DFT results

* Sn2Si7C [R3m], -0.75% biaxial strain in the (0001) plane: LDA volume 19.6 Å³ per atom
* ordered Sn0.25Si0.25Ge0.5 [P3m1]: r2SCAN lattice constant a 4.108 Å, lattice constant c 6.819 Å, density 4.867 g/cm³, mean distance to the nearest neighbour 2.499 Å, shortest distance from Ge to its first shell of neighbours 2.468 Å, longest distance from Ge to its first shell of neighbours 2.574 Å